- AlCpCl adsorbed on Al-terminated Ni2Al3(10-11): rev-vdW-DF2 (remark: this method missed its lab check) formation energy ΔEf with respect to solid aluminum and gaseous CH4, HCl and H2 3.14 eV
- gaseous Ni(OH)(dmap), name: (1-dimethylamino-2-propoxo)(hydroxo)nickel: G0W0@ωB97X-D3(BJ)//ωB97X-D3(BJ) (remark: not checked against measurements) EB of occupied level 19 (numbered from the HOMO, degenerate levels grouped) 12.9 eV, EB of occupied level 20 (numbered from the HOMO, degenerate levels grouped) 13.2 eV, EB of occupied level 21 (numbered from the HOMO, degenerate levels grouped) 13.2 eV, EB of occupied level 22 (numbered from the HOMO, degenerate levels grouped) 13.3 eV, EB of occupied level 23 (numbered from the HOMO, degenerate levels grouped) 13.3 eV, EB of occupied level 24 (numbered from the HOMO, degenerate levels grouped) 13.7 eV
- process WF4(OH)(g) + e⁻ → WF3(OH)(g) + F⁺(g) + 2e⁻: CCSD(T)//ωB97X-D3(BJ) (remark: not checked against measurements) 0 K thermochemical threshold energy 22.08 eV
- the reaction Ir(EtCp)(chd)* + O* → Ir(EtCp)* + cyclo[CH(O)CHCH2CH2CHCH]* on Ir(100), chd: 1,3-cyclohexadiene: optB88-vdW//rev-vdW-DF2 (remark: the same calculation in rev-vdW-DF2 missed its lab check; an adsorbed state has a lower form, perhaps behind a barrier; the path may rise further; only an estimate, as no saddle converged) reaction barrier referenced to the separately adsorbed reactants 1.73 eV